Within r2SCAN meta-GGA, interstitial H complexed with Zr on the Hf site in baddeleyite-type hafnium oxide (charge +1) (remark: such values missed their lab check) is found to have an initial-state O 1s binding-energy shift from the perfect crystal (one atom 3.3 Å from the defect's centre) of 0.20 eV, an initial-state O 1s binding-energy shift from the perfect crystal (mean over 2 atoms 3.4 Å from the defect's centre) of 0.21 eV, an initial-state O 1s binding-energy shift from the perfect crystal (one atom 3.7 Å from the defect's centre) of 0.16 eV, an initial-state O 1s binding-energy shift from the perfect crystal (one atom 4.2 Å from the defect's centre) of 0.34 eV, an initial-state O 1s binding-energy shift from the perfect crystal (one atom 4.5 Å from the defect's centre) of 0.32 eV and an initial-state O 1s binding-energy shift from the perfect crystal (one atom 4.9 Å from the defect's centre) of 0.35 eV.
S on the O site complexed with B on the Si site in α-quartz silica [P3221, #154] (charge -1) was studied in r2SCAN meta-GGA (remark: such values missed their lab check), where its initial-state O 1s binding-energy shift from the perfect crystal (one atom 1.9 Å from the defect's centre) equals -1.72 eV, its initial-state O 1s binding-energy shift from the perfect crystal (mean over 2 atoms 2.0 Å from the defect's centre) equals -1.69 eV, its initial-state O 1s binding-energy shift from the perfect crystal (one atom 3.3 Å from the defect's centre) equals -0.85 eV, its initial-state O 1s binding-energy shift from the perfect crystal (one atom 3.4 Å from the defect's centre) equals -0.90 eV, its initial-state O 1s binding-energy shift from the perfect crystal (one atom 3.7 Å from the defect's centre) equals -0.95 eV and its initial-state O 1s binding-energy shift from the perfect crystal (one atom 3.8 Å from the defect's centre, the lower in value of 2 sorts there) equals -0.90 eV.